Simulation summary

At the MACE-MPA-0 (machine-learned potential) level, Ga5AlP4Sb2 (Pmm2, orthorhombic) (remark: without LO-TO splitting) shows a highest phonon wavenumber at q = 0 (without LO–TO splitting) of 393 1/cm.
According to PET-OMat-S (machine-learned potential), Ta2Nb2VN5 (P-6m2, hexagonal) has a compression modulus of 324 GPa.
At the DFT-r2SCAN level, Mo6B3C (Amm2, orthorhombic) shows a volume of 11.2 A^3/atom.
According to DFT-PBEsol, Ru2AlNi (Pmm2) has a bulk resistivity at room temperature of 17.9 uOhm cm.
According to DFT-HSE06, SrFe2S4 (I4/m, tetragonal) (constrained to the BaFe2S4 lattice) has a mean nearest-neighbor separation of 2.368 Å and an average distance from the Sr site to its 12 nearest neighbors of 3.654 Å.
At the DFT-PBEsol level, Mo4ZnSiC2 (P-6m2, hexagonal) shows a bulk resistivity at room temperature of 40.0 uOhm cm.
According to DFT-r2SCAN, Ga4CN2O (I-42m, tetragonal) (constrained to the Al4CN2O lattice) (remark: without LO-TO splitting) has a highest phonon wavenumber at q = 0 (without LO–TO splitting) of 860 1/cm.
According to TPSS, Sc2InAlN4 (Cmmm, orthorhombic) (remark: doubtful) has an effective mass of electrons of 0.29 m0.
At the MACE-MPA-0 (machine-learned potential) level, RuMo3C2N2 (P-3m1, trigonal) shows a compression modulus of 354 GPa.
According to r2SCAN+D3(BJ)-ATM, Ca2HgF6 (Immm) has an average ε_∞ of 2.524 and an orientationally averaged refractive index in the long-wavelength limit of 1.589.
According to DFT-r2SCAN, Rb2MgCdF6 (Fm-3m) (+1.5% biaxial strain in the (001) plane) has a total (electronic + ionic) dielectric constant of 7.4.
According to DFT-r2SCAN, LaAu2Al (R-3m, rhombohedral) has a calculated density of 10.23 g/cm^3, a mean nearest-neighbor separation of 2.794 Å, a unit-cell parameter a of 4.413 Å, a cell length c of 16.16 Å and an average distance from the Au site to its 10 nearest neighbors of 2.995 Å.
According to DFT-r2SCAN, YAg2Al3 (P6/mmm, hexagonal) has a calculated density of 5.728 g/cm^3, a mean nearest-neighbor separation of 2.757 Å, a unit-cell parameter a of 5.462 Å, a cell length c of 4.327 Å and an average distance from the Ag site to its 6 nearest neighbors of 2.677 Å.
According to DFT (LDA), Ta4Te5Se3 (Cm) (remark: doubtful: it includes the strain energy of another functional's geometry) has a formation energy per atom of -0.44 eV/atom.
At the DFT-r2SCAN level, trigonal silver dicyanamide (AgC2N3) ([0001]–[11-20] shear strain: +4.5%) shows an average ε_∞ of 3.619 and an orientationally averaged refractive index in the long-wavelength limit of 1.902.
According to r2SCAN+SOC, BaAlZn2Ga2 (P-3m1, trigonal) has a formation energy per atom of -0.24 eV/atom.